crystal  case  method  remark  result
a-In–Ga–Zn–O with cation ratio In:Ga:Zn = 1:1:4  O atom (bonded to 2 In and 2 Zn; 3.51 Å from the defect) at an O vacancy (charge +2; the missing O was bonded to 1 In and 3 Zn; nearest metals Zn at 2.4 Å, Zn at 2.4 Å, Zn at 2.4 Å, In at 2.6 Å and Zn at 3.1 Å)  r²SCAN  such values missed their lab check; a learned potential made the glass; includes a lasting rearrangement of the glass  quadrupole coupling C_Q of ¹⁷O 0.99 MHz; field-gradient asymmetry η 0.83
Ga2O3 in the amorphous phase  O atom (bonded to 3 Ga; 2.79 Å from the defect) (the lower in coupling of 2 such) at interstitial H (charge -1; as H on metal; nearest metals Ga at 1.5 Å, Ga at 2.3 Å, Ga at 3.0 Å, Ga at 3.4 Å and Ga at 3.5 Å)  HSE06 on r²SCAN geometries  such values missed their lab check; a learned potential made the glass; usually not the lowest form at this charge; includes a lasting rearrangement of the glass  quadrupole coupling C_Q of ¹⁷O 5.12 MHz
a-InGaZnO4 (cooling rate 270 K/ps)  O atom (bonded to 3 Ga at 1.83 to 2.08 Å), melt-quench model no. 5, without defects  r²SCAN with semicore states  such values missed their lab check; a learned potential made the glass  quadrupole coupling C_Q of ¹⁷O 3.93 MHz
amorphous In-Zn oxide (In:Zn = 1:1)  O atom (bonded to 4 Zn; 3.16 Å from the defect) at interstitial H (charge -1; as H on metal; nearest metals In at 1.8 Å, Zn at 2.3 Å, Zn at 2.7 Å, Zn at 2.9 Å and Zn at 3.0 Å)  r²SCAN  such values missed their lab check; a learned potential made the glass; usually not the lowest form at this charge; includes a lasting rearrangement of the glass  quadrupole coupling C_Q of ¹⁷O -1.81 MHz; field-gradient asymmetry η 0.80
a-In–Ga–Zn–O with cation ratio In:Ga:Zn = 1:1:2  O atom (bonded to 1 In, 2 Ga and 1 Zn; to 1 In and 2 Ga without the defect; 3.02 Å from the defect) at interstitial H (charge -1; as H on metal; nearest metals Zn at 1.7 Å, In at 1.9 Å, Ga at 2.9 Å, Zn at 3.4 Å and Zn at 3.5 Å)  HSE06 on r²SCAN geometries  such values missed their lab check; a learned potential made the glass; usually not the lowest form at this charge  quadrupole coupling C_Q of ¹⁷O 3.48 MHz
gallium zinc oxide (amorphous, 2 Ga per 1 Zn)  O atom (bonded to 3 Ga and 1 Zn; 3.72 Å from the defect) at interstitial H (charge -1; as a hydroxyl; nearest metals Zn at 2.6 Å, Zn at 2.6 Å, Zn at 2.6 Å, Zn at 2.7 Å and Zn at 2.7 Å)  LAK on r²SCAN geometries  such values missed their lab check; a learned potential made the glass; metals trap two of the electrons, and in HSE06 such forms are almost never as stable as charge +1; includes a lasting rearrangement of the glass  quadrupole coupling C_Q of ¹⁷O -1.82 MHz
gallium zinc oxide (amorphous, 5 Ga per 1 Zn)  O atom (bonded to 2 Ga and 1 Zn; 3.11 Å from the defect) at interstitial H (charge +1; as a hydroxyl; nearest metals Ga at 2.3 Å, Ga at 2.4 Å, Zn at 2.4 Å, Ga at 2.7 Å and Ga at 2.8 Å)  LAK on r²SCAN geometries  such values missed their lab check; a learned potential made the glass  quadrupole coupling C_Q of ¹⁷O 5.44 MHz
gallium zinc oxide (amorphous, 1 Ga per 1 Zn)  O atom (bonded to 2 Ga and 1 Zn; 2.81 Å from the defect) at an O vacancy holding one H (charge +1; as H on metal; the missing O was bonded to 2 Ga and 2 Zn; nearest metals Zn at 1.6 Å, Zn at 1.9 Å, Ga at 3.1 Å, Zn at 3.1 Å and Ga at 3.2 Å)  r²SCAN  such values missed their lab check; a learned potential made the glass; includes a lasting rearrangement of the glass  quadrupole coupling C_Q of ¹⁷O 6.03 MHz; field-gradient asymmetry η 0.61
a-In–Ga–Zn–O with cation ratio In:Ga:Zn = 1:3:2  O atom (bonded to 1 In, 1 Ga and 1 Zn; 2.63 Å from the defect) at an O vacancy holding two H (charge +2; as one H on metal and a hydroxyl; the missing O was bonded to 1 In, 1 Ga and 2 Zn; nearest metals Ga at 1.7 Å, Zn at 2.1 Å, Zn at 2.3 Å, In at 2.8 Å and Ga at 3.5 Å)  LAK on r²SCAN geometries  such values missed their lab check; a learned potential made the glass  quadrupole coupling C_Q of ¹⁷O 4.95 MHz
indium gallium oxide (amorphous, 3 In per 1 Ga)  O atom (bonded to 4 In; 2.85 Å from the defect) at an O vacancy (charge +2; the missing O was bonded to 4 In; nearest metals In at 2.3 Å, In at 2.3 Å, In at 2.5 Å, In at 3.0 Å and In at 3.2 Å)  HSE06 on r²SCAN geometries  such values missed their lab check; a learned potential made the glass; includes a lasting rearrangement of the glass; the sign means little, as η is near 1  quadrupole coupling C_Q of ¹⁷O 3.24 MHz
indium gallium oxide (amorphous, 2 In per 1 Ga)  O atom (bonded to 3 In; 1.54 Å from the defect) at an O vacancy holding two H (charge +2; as one H on metal and a hydroxyl; the missing O was bonded to 3 In and 1 Ga; nearest metals In at 2.1 Å, Ga at 2.1 Å, In at 2.4 Å, In at 2.6 Å and In at 3.3 Å)  r²SCAN  such values missed their lab check; a learned potential made the glass  quadrupole coupling C_Q of ¹⁷O -2.87 MHz; field-gradient asymmetry η 0.35
a-In–Ga–Zn–O with cation ratio In:Ga:Zn = 10:1:1  O atom (neighbours In at 2.04 Å (which has 4 O), In at 2.07 Å (5 O), In at 2.15 Å (5 O); 2.58 Å from the defect) at an O vacancy holding one H (charge +1; as H on metal; the missing O was bonded to 3 In; nearest metals In at 2.0 Å, In at 2.3 Å, In at 2.4 Å, In at 3.1 Å and In at 3.6 Å)  LAK on r²SCAN geometries  such values missed their lab check; a learned potential made the glass  quadrupole coupling C_Q of ¹⁷O 4.85 MHz; field-gradient asymmetry η 0.31
a-In–Ga–Zn–O with cation ratio In:Ga:Zn = 2:1:1  O atom (bonded to 3 In and 1 Zn at 2.06 to 2.29 Å), melt-quench model no. 5, without defects  r²SCAN with semicore states  such values missed their lab check; a learned potential made the glass; the sign means little, as η is near 1  quadrupole coupling C_Q of ¹⁷O 3.02 MHz
amorphous In-Ga-Zn oxide (In:Ga:Zn = 4:1:1)  O atom (bonded to 2 In and 1 Zn at 1.94 to 2.07 Å), defect-free, quenched sample 1  LAK on r²SCAN geometries  such values missed their lab check; a learned potential made the glass  quadrupole coupling C_Q of ¹⁷O 1.61 MHz
indium gallium oxide (amorphous, 1 In per 5 Ga)  O atom (bonded to 3 Ga; 2.42 Å from the defect) at interstitial H (charge -1; as H on metal; nearest metals Ga at 1.7 Å, Ga at 1.8 Å, Ga at 2.3 Å, Ga at 2.8 Å and In at 3.3 Å)  LAK on r²SCAN geometries  such values missed their lab check; a learned potential made the glass; usually not the lowest form at this charge  quadrupole coupling C_Q of ¹⁷O 4.93 MHz
indium zinc oxide (amorphous, 1 In per 3 Zn)  O atom (bonded to 2 In and 2 Zn at 1.95 to 2.15 Å), melt-quench model no. 3, without defects  LAK on r²SCAN geometries  such values missed their lab check; a learned potential made the glass; the sign means little, as η is near 1  quadrupole coupling C_Q of ¹⁷O 2.56 MHz